YbAgGe (P-62m) / DFT (PBE) / bulk modulus B_0 67 GPa
hexagonal tantalum disilicide / RPBE / total magnetic moment per atom 0.0 μ_B/atom
B11 ZrAg (P4/nmm) / PBE0 / a 3.490 angstrom / c 6.600 angstrom; vs lab value: a = 3.47 Å (TiCu type (B11))
yttrium gallium garnet (Y3Ga5O12) / B3LYP / static dielectric constant κ 13; vs lab value: static permittivity = 11.56 (ceramic, sintered at 1500 C)